scheelite-type SrWO4, under +3% shear between [001] and [100] | evGW0@PBEsol | calculated energy gap 7.09 eV